We ran transition-state theory on optB88-vdW//r²SCAN+rVV10 on tris(methylcyclopentadienyl)yttrium adsorbed on a full inhibitor layer of (dimethylamino)trimethylsilane (bound by SiMe3(NMe2) + H* → SiC3H9* + C2H7N; 2.8 per nm²) on amorphous SiO₂ with 4.1 OH/nm² (1.45 nm² supercell, gas pressure 10 Pa) (remark: not checked against measurements; one patch of a glass that a learned potential made; the slab has a lower form; with estimated vibrations) and found that its log10 of the equilibrium fractional coverage by the intact molecule, ignoring reactions (250 °C) is -5.2.